When the (11-20) Cd<sub>5</sub>S<sub>4</sub>Te surface (R3m, rhombohedral) (6.3 Å thick film) is calculated with GGA-PBEsol, the ionization potential (IP) is 5.67 eV.
When Hf<sub>2</sub>TiSnS<sub>4</sub>Se<sub>4</sub> (Cm, monoclinic) is calculated with DFT-LDA (remark: doubtful: it includes the strain energy of another functional's geometry), the formation energy referenced to the Pm phases of HfSnS<sub>2</sub>Se<sub>2</sub> and HfTiS<sub>2</sub>Se<sub>2</sub> is 17.73 meV atom⁻¹.
When the (100) surface of θ-Al2Cu (I4/mcm) (6.1 Å film) is calculated with PBEsol+D3(BJ) (remark: doubtful: it includes the strain energy of another functional's geometry), the surface energy γ is 1.99 J/m².
We ran GGA-PBEsol on Ga<sub>4</sub>AlPAs<sub>4</sub> (Imm2, orthorhombic) and found that its longitudinal wave speed c<sub>L</sub> in a polycrystal is 5.260 km/s, its polycrystalline shear wave velocity is 3.041 km/s and its θ<sub>D</sub>^el is 357.6 K.